First-principles data

r2SCAN predicts that Fe$_7$PtN$_2$ [Fm$\bar{3}$m] has an average Bader volume per Fe atom of 10.7 Å3, an average Bader volume per Pt atom of 19.9 Å3 and an average Bader volume per N atom of 8.4 Å3.
r2SCAN gives MnNiIrAl [F-43m] an electron occupation of the 3d subshell per manganese atom of 5.6, an occupied Mn 3d band center relative to the Fermi level of -3.02 eV, an electron occupation of the 3d subshell per nickel atom of 8.8, an occupied Ni 3d band center relative to the Fermi level of -2.85 eV, an electron occupation of the 5d subshell per iridium atom of 8.2 and an occupied Ir 5d band center relative to the Fermi level of -3.54 eV.
r2SCAN gives CrTiVS4 [Cm] (remark: With all its spins parallel, the crystal lies 33 meV per spin above this order in r2SCAN, which is far less than in the model. So its spins don't follow the model, and none of these values can be relied on) a site-averaged Cr spin moment (incl. induced contributions) of 2.77 μB, a site-averaged Ti spin moment (incl. induced contributions) of 0.64 μB and a site-averaged V spin moment (incl. induced contributions) of 2.48 μB.
r2SCAN gives CaTiSiO5 [C2/c] a dE_g/dP of 23.6 meV/GPa, a calculated band-gap deformation potential dE_g/d ln V of -3.10 eV, a calculated direct-gap volume deformation potential a$_V$ of -2.25 eV and a bulk modulus B of 132 GPa. Experimentally, it has a bulk modulus of 131.4 GPa (titanite structure, A2/a, isothermal, high-pressure phase, fit to data above 3.6 GPa, K' fixed at 4, high-pressure X-ray diffraction).
r2SCAN gives Ba3CuGa2 [C2/c] a d$_{NN}$(Cu–Ga) of 2.41 Å and a d$_{NN}$(Ba–Cu) of 3.27 Å.
r2SCAN gives ScNb$_2$Pd$_9$ [I4/mmm] an ε$_2$^inter(3 eV) of 32 and an ε$_2$^inter(5 eV) of 7.6.
r2SCAN predicts that CuNiMnS$_4$ [Imma] has a ρλ along the worst axis of 50.6 ×10⁻¹⁶ Ω m² and a current spin polarisation P of -89 %.
r2SCAN+rVV10 predicts that Ce2H2IBr3 [P3m1] has an average partial charge on cerium by Bader partitioning of 1.86 e, an average partial charge on hydrogen by Bader partitioning of -0.60 e, an average partial charge on iodine by Bader partitioning of -0.57 e and an average partial charge on bromine by Bader partitioning of -0.65 e.
r2SCAN shifted to the HSE06 gap gives TaNb$_2$O$_7$F [Cmmm] a photon energy at which the direct absorption coefficient reaches 1 μm⁻¹ of 3.89 eV, a calculated absorption edge offset above E$_g$ of 0.69 eV, a photon energy at which the direct absorption coefficient reaches 10 μm⁻¹ of 4.17 eV, a direct optical absorption coefficient α at λ = 589 nm of 0.00 per μm and a theoretical maximum power conversion efficiency of a 0.5 μm thick solar cell from direct absorption of 0.1 %.
r2SCAN gives RbSr$_2$RuO$_5$ [Immm] a d$_{NN}$(Ru–O) of 1.96 Å, a d$_{NN}$(Sr–O) of 2.47 Å and a d$_{NN}$(Rb–O) of 3.02 Å.
r2SCAN predicts that CrRe$_2$O$_8$ [C2/m] has a paramagnetic Curie temperature θ$_p$ of -192 K.
r2SCAN+rVV10 gives Cs2K3CuAs2 [P63/mmc] an average Bader volume per Cs atom of 42.5 Å3, an average Bader volume per K atom of 24.8 Å3, an average Bader volume per Cu atom of 28.0 Å3 and an average Bader volume per As atom of 48.7 Å3.
r2SCAN+rVV10 predicts that Sr$_3$LaTe$_4$ [Cmmm] has a calculated E$_g$ (with SOC) of 0.00 eV.
r2SCAN gives LaZrGe [P4/nmm] a net magnetic moment μ of 0.00 μ_B/atom.
r2SCAN predicts that Sr2ScGaO5 [Cmc21] has an average electron effective mass of 0.45 mₑ.
r2SCAN+rVV10 gives C$_6$O$_3$N$_6$ [P2$_1$] an average electron effective mass of 3.10 mₑ.